Computed values

PtCuPS2 (space group Cmc2_1) was studied in r²SCAN+SOC (remark: The undoped crystal's own electrons and holes change the coefficient by 10 μV/K or more up to 10¹⁹ per cm³ at 300 K, up to 10¹⁹ at 600 K and up to 10²⁰ at 900 K, and the second set's often at heavier doping and lower temperature too. Those values, of which some even have their sign reversed, hang on the gap, and on giving electrons and holes the same relaxation time. r2SCAN usually makes a gap too narrow. HSE06 gives these bands a gap of 0.71 eV), where its intrinsic a-axis conductivity per unit relaxation time (σa/τ) at T = 300 K equals 0.19 ×10¹⁸ per Ω m s, its intrinsic a-axis conductivity per unit relaxation time (σa/τ) at T = 600 K equals 2.1 ×10¹⁸ per Ω m s, its intrinsic a-axis conductivity per unit relaxation time (σa/τ) at T = 900 K equals 6.1 ×10¹⁸ per Ω m s, its undoped electrical conductivity over relaxation time along the b axis at 300 K equals 0.11 ×10¹⁸ per Ω m s, its undoped electrical conductivity over relaxation time along the b axis at 600 K equals 1.0 ×10¹⁸ per Ω m s and its undoped electrical conductivity over relaxation time along the b axis at 900 K equals 2.8 ×10¹⁸ per Ω m s.
Within r²SCAN+SOC, SrSn4Te5 (space group Immm) (remark: The undoped crystal's own electrons and holes change the coefficient by 10 μV/K or more up to 10¹⁸ per cm³ at 600 K and up to 10¹⁹ at 900 K, and the second set's often at heavier doping and lower temperature too. Those values hang on the gap, and on giving electrons and holes the same relaxation time. r2SCAN usually makes a gap too narrow. HSE06 gives these bands a gap of 0.48 eV) is found to have an intrinsic a-axis conductivity per unit relaxation time (σa/τ) at T = 300 K of 0.0016 ×10¹⁸ per Ω m s, an intrinsic a-axis conductivity per unit relaxation time (σa/τ) at T = 600 K of 0.13 ×10¹⁸ per Ω m s, an intrinsic a-axis conductivity per unit relaxation time (σa/τ) at T = 900 K of 0.89 ×10¹⁸ per Ω m s, an undoped electrical conductivity over relaxation time along the b axis at 300 K of 0.0025 ×10¹⁸ per Ω m s, an undoped electrical conductivity over relaxation time along the b axis at 600 K of 0.23 ×10¹⁸ per Ω m s and an undoped electrical conductivity over relaxation time along the b axis at 900 K of 1.7 ×10¹⁸ per Ω m s.
ZnCu2GeTe3S (space group Cm) was studied in r²SCAN+SOC (remark: The undoped crystal's own electrons and holes change the coefficient by 10 μV/K or more up to 10¹⁹ per cm³ at 300 K, up to 10²⁰ at 600 K and up to 10²⁰ at 900 K, and the second set's often at heavier doping and lower temperature too. Those values, of which some even have their sign reversed, hang on the overlap, and on giving electrons and holes the same relaxation time. r2SCAN can close a real gap. HSE06 gives these bands a gap of 0.41 eV), where its electrical conductivity per relaxation time σ/τ of the undoped material at 300 K equals 2.0 ×10¹⁸ per Ω m s, its electrical conductivity per relaxation time σ/τ of the undoped material at 600 K equals 3.6 ×10¹⁸ per Ω m s and its electrical conductivity per relaxation time σ/τ of the undoped material at 900 K equals 6.3 ×10¹⁸ per Ω m s.
GaInMgTe4 (space group I-4) was studied in HSE06+SOC, where its electrical conductivity per relaxation time σ/τ of the undoped material at 900 K equals 6.9e-05 ×10¹⁸ per Ω m s.
Within r²SCAN+SOC, PtYAs (space group P6_3/mmc) (remark: The undoped crystal's own electrons and holes change the coefficient by 10 μV/K or more up to 10²¹ per cm³ at 300 K, up to 10²¹ at 600 K and up to 10²¹ at 900 K, and the second set's often at heavier doping and lower temperature too. Those values, of which some even have their sign reversed, hang on the overlap, and on giving electrons and holes the same relaxation time. r2SCAN can close a real gap) is found to have an intrinsic a-axis conductivity per unit relaxation time (σa/τ) at T = 300 K of 140 ×10¹⁸ per Ω m s, an intrinsic a-axis conductivity per unit relaxation time (σa/τ) at T = 600 K of 140 ×10¹⁸ per Ω m s, an intrinsic a-axis conductivity per unit relaxation time (σa/τ) at T = 900 K of 140 ×10¹⁸ per Ω m s, a σc/τ (undoped, 300 K) of 240 ×10¹⁸ per Ω m s, a σc/τ (undoped, 600 K) of 240 ×10¹⁸ per Ω m s and a σc/τ (undoped, 900 K) of 230 ×10¹⁸ per Ω m s.
Within r²SCAN+SOC, Hg2AgBS4 (space group Pmn2_1) (remark: The undoped crystal's own electrons and holes change the coefficient by 10 μV/K or more up to 10¹⁸ per cm³ at 900 K, and the second set's often at heavier doping and lower temperature too. Those values hang on the gap, and on giving electrons and holes the same relaxation time. r2SCAN usually makes a gap too narrow. HSE06 gives these bands a gap of 1.63 eV) is found to have an electrical conductivity per relaxation time σ/τ of the undoped material at 600 K of 0.00045 ×10¹⁸ per Ω m s and an electrical conductivity per relaxation time σ/τ of the undoped material at 900 K of 0.020 ×10¹⁸ per Ω m s.
Ca2Bi2O2Se3 (space group C2/m) was studied in r²SCAN+SOC (remark: The undoped crystal's own electrons and holes change the coefficient by 10 μV/K or more up to 10¹⁸ per cm³ at 900 K, and the second set's often at heavier doping and lower temperature too. Those values hang on the gap, and on giving electrons and holes the same relaxation time. r2SCAN usually makes a gap too narrow. HSE06 gives these bands a gap of 0.97 eV), where its relaxation-time-normalized electrical conductivity of the undoped crystal along its most conductive axis at 600 K equals 0.0053 ×10¹⁸ per Ω m s, its relaxation-time-normalized electrical conductivity of the undoped crystal along its most conductive axis at 900 K equals 0.13 ×10¹⁸ per Ω m s, its electrical conductivity divided by relaxation time (undoped, second-best conducting axis, 600 K) equals 0.0042 ×10¹⁸ per Ω m s, its electrical conductivity divided by relaxation time (undoped, second-best conducting axis, 900 K) equals 0.11 ×10¹⁸ per Ω m s, its undoped electrical conductivity over relaxation time along the third principal axis at 600 K equals 0.00064 ×10¹⁸ per Ω m s and its undoped electrical conductivity over relaxation time along the third principal axis at 900 K equals 0.017 ×10¹⁸ per Ω m s.
Within r²SCAN+SOC, PtZnMgO4 (space group Imma) is found to have an electrical conductivity per relaxation time σ/τ of the undoped material at 900 K of 0.0011 ×10¹⁸ per Ω m s.